First-principles data

At the HSE06 on r²SCAN geometries level, an O atom (bonded to 2 Ga and 1 Zn; 3.86 Å from the defect) at an O vacancy (charge 0; the missing O was bonded to 1 Ga and 2 Zn; nearest metals Zn at 1.8 Å, Zn at 2.4 Å, Ga at 3.5 Å, Zn at 3.6 Å and Zn at 3.6 Å) in amorphous InGaZnO₄ (remark: such values missed their lab check; a learned potential made the glass; it may ionize in a larger cell; includes a lasting rearrangement of the glass) shows an oxygen-17 quadrupolar coupling C_Q of 5.49 MHz.
According to LAK on r²SCAN geometries, an O atom (bonded to 3 In; to 4 In without the defect; 3.17 Å from the defect) at an O vacancy (charge 0; the missing O was bonded to 3 In; nearest metals In at 1.8 Å, In at 2.3 Å, In at 2.3 Å, In at 3.1 Å and In at 3.6 Å) in amorphous In-Ga-Zn oxide (In:Ga:Zn = 10:1:1) (remark: such values missed their lab check; a learned potential made the glass; it may ionize in a larger cell) has an oxygen-17 quadrupolar coupling C_Q of 2.37 MHz.
According to LAK on r²SCAN geometries, an O atom (bonded to 3 In and 1 Ga; 3.47 Å from the defect) at an O vacancy (charge +2; the missing O was bonded to 2 In and 2 Zn; nearest metals Zn at 2.3 Å, In at 2.5 Å, Zn at 2.6 Å, In at 3.1 Å and In at 3.3 Å) in amorphous phase of In-Ga-Zn-O with 4:2:3 cation stoichiometry (remark: such values missed their lab check; a learned potential made the glass) has an oxygen-17 quadrupolar coupling C_Q of -2.94 MHz.
At the HSE06 on r²SCAN geometries level, an O atom (bonded to 1 Ga and 2 Zn; 3.21 Å from the defect) at interstitial H (charge -1; as H on metal; nearest metals Zn at 1.8 Å, In at 1.8 Å, Ga at 2.5 Å, Ga at 3.1 Å and In at 3.2 Å) in amorphous phase of In-Ga-Zn-O with 2:2:1 cation stoichiometry (remark: such values missed their lab check; a learned potential made the glass; usually not the lowest form at this charge) shows an oxygen-17 quadrupolar coupling C_Q of 3.21 MHz.
At the HSE06 on r²SCAN geometries level, an O atom (bonded to 2 In, 1 Ga and 1 Zn; 3.18 Å from the defect) at an O vacancy holding two H (charge 0; as two H on metals; the missing O was bonded to 2 In and 2 Zn; nearest metals Zn at 2.1 Å, Zn at 2.2 Å, In at 2.2 Å, In at 2.5 Å and Zn at 3.5 Å) in amorphous phase of In-Ga-Zn-O with 1:1:2 cation stoichiometry (remark: such values missed their lab check; a learned potential made the glass) shows an oxygen-17 quadrupolar coupling C_Q of -1.77 MHz.
At the LAK on r²SCAN geometries level, an O atom (bonded to 2 In and 1 Ga; 3.09 Å from the defect) at an O vacancy (charge +2; the missing O was bonded to 2 In and 2 Ga; nearest metals In at 2.2 Å, In at 2.5 Å, Ga at 2.5 Å, Ga at 2.6 Å and In at 3.0 Å) in amorphous phase of In-Ga-Zn-O with 2:1:1 cation stoichiometry (remark: such values missed their lab check; a learned potential made the glass; includes a lasting rearrangement of the glass) shows an oxygen-17 quadrupolar coupling C_Q of 5.32 MHz.
According to DFT-r2SCAN, an O atom (bonded to 2 In and 2 Zn; 2.91 Å from the defect) at an O vacancy (charge +2; the missing O was bonded to 3 In; nearest metals In at 2.5 Å, In at 2.5 Å, In at 2.5 Å, In at 3.3 Å and Zn at 3.4 Å) in amorphous phase of In-Ga-Zn-O with 2:1:2 cation stoichiometry (remark: such values missed their lab check; a learned potential made the glass; includes a lasting rearrangement of the glass) has an oxygen-17 quadrupolar coupling C_Q of -1.78 MHz and an EFG tensor asymmetry of 0.06.
According to LAK on r²SCAN geometries, an O atom (of a hydroxyl; neighbours In at 2.09 Å (which has 5 O), In at 2.40 Å (4 O), In at 2.49 Å (6 O); H at 0.982 Å; 0.98 Å from the defect) at interstitial H (charge -1; as a hydroxyl; nearest metals In at 2.7 Å, In at 2.8 Å, In at 2.9 Å, In at 3.0 Å and In at 3.1 Å) in amorphous In₂O₃ (remark: such values missed their lab check; a learned potential made the glass; it may ionize in a larger cell; metals trap two of the electrons, and in HSE06 such forms are almost never as stable as charge +1; the sign means little, as η is near 1) has an oxygen-17 quadrupolar coupling C_Q of -4.95 MHz and an EFG tensor asymmetry of 0.75.
At the LAK on r²SCAN geometries level, an O atom (bonded to 4 In; 3.05 Å from the defect) at an O vacancy holding two H (charge 0; as two H on metals; the missing O was bonded to 3 In and 1 Zn; nearest metals In at 2.1 Å, In at 2.1 Å, In at 2.1 Å, In at 3.3 Å and In at 3.8 Å) in amorphous phase of In-Ga-Zn-O with 4:1:1 cation stoichiometry (remark: such values missed their lab check; a learned potential made the glass; includes a lasting rearrangement of the glass) shows an oxygen-17 quadrupolar coupling C_Q of -1.36 MHz.
At the HSE06 on r²SCAN geometries level, an O atom (bonded to 1 In and 2 Ga; 2.96 Å from the defect) at an O vacancy holding one H (charge -1; as H on metal; the missing O was bonded to 1 In and 2 Ga; nearest metals Ga at 1.7 Å, In at 1.8 Å, Ga at 2.3 Å, Ga at 3.2 Å and Ga at 3.3 Å) in amorphous In-Ga-Zn oxide (In:Ga:Zn = 1:4:1) (remark: such values missed their lab check; a learned potential made the glass; metals trap two of the electrons, and in HSE06 such forms are almost never as stable as charge +1) shows an oxygen-17 quadrupolar coupling C_Q of 5.74 MHz.
At the DFT-r2SCAN level, an O atom (bonded to 3 In; 3.53 Å from the defect) at an O vacancy holding one H (charge -1; as H on metal; the missing O was bonded to 1 In and 2 Ga; nearest metals Ga at 1.7 Å, Ga at 1.9 Å, In at 2.0 Å, In at 3.2 Å and Ga at 3.2 Å) in a-InGaO (In:Ga = 3:1) (remark: such values missed their lab check; a learned potential made the glass; it may ionize in a larger cell; metals trap two of the electrons, and in HSE06 such forms are almost never as stable as charge +1) shows an oxygen-17 quadrupolar coupling C_Q of 5.52 MHz and an EFG tensor asymmetry of 0.72.
At the HSE06 on r²SCAN geometries level, an O atom (bonded to 1 Ga and 2 Zn at 1.85 to 1.95 Å) in amorphous In-Ga-Zn oxide (In:Ga:Zn = 5:1:3) (defect-free, quenched sample 1) (remark: such values missed their lab check; a learned potential made the glass) shows an oxygen-17 quadrupolar coupling C_Q of 4.32 MHz.
According to HSE06 on r²SCAN geometries, an O atom (bonded to 3 Ga; 3.47 Å from the defect) at an O vacancy holding two H (charge +2; as one H on metal and a hydroxyl; the missing O was bonded to 4 Ga; nearest metals Ga at 1.8 Å, Ga at 2.0 Å, Ga at 2.2 Å, Ga at 2.2 Å and Ga at 3.3 Å) in a-InGaO (In:Ga = 1:2) (remark: such values missed their lab check; a learned potential made the glass) has an oxygen-17 quadrupolar coupling C_Q of 6.04 MHz.
At the LAK on r²SCAN geometries level, an O atom (bonded to 4 Zn; 3.23 Å from the defect) at interstitial H (charge -1; as H on metal; nearest metals Zn at 1.6 Å, Zn at 1.7 Å, Zn at 2.7 Å, Zn at 2.7 Å and Zn at 2.8 Å) in a-InZnO (In:Zn = 1:5) (remark: such values missed their lab check; a learned potential made the glass; usually not the lowest form at this charge; the sign means little, as η is near 1) shows an oxygen-17 quadrupolar coupling C_Q of 2.15 MHz.
According to HSE06 on r²SCAN geometries, an O atom (bonded to 2 In, 1 Ga and 1 Zn; 3.72 Å from the defect) at interstitial H (charge +1; as a hydroxyl; nearest metals Zn at 2.3 Å, Ga at 2.5 Å, Zn at 2.5 Å, In at 2.6 Å and Zn at 2.9 Å) in amorphous phase of In-Ga-Zn-O with 1:1:4 cation stoichiometry (remark: such values missed their lab check; a learned potential made the glass; includes a lasting rearrangement of the glass; the sign means little, as η is near 1) has an oxygen-17 quadrupolar coupling C_Q of -2.37 MHz.
According to LAK on r²SCAN geometries, an O atom (bonded to 3 Ga; 2.79 Å from the defect) at interstitial H (charge +1; as a hydroxyl; nearest metals Ga at 2.3 Å, Ga at 2.6 Å, Ga at 2.7 Å, Ga at 2.8 Å and Ga at 2.9 Å) in amorphous Ga₂O₃ (remark: such values missed their lab check; a learned potential made the glass; includes a lasting rearrangement of the glass) has an oxygen-17 quadrupolar coupling C_Q of 4.75 MHz.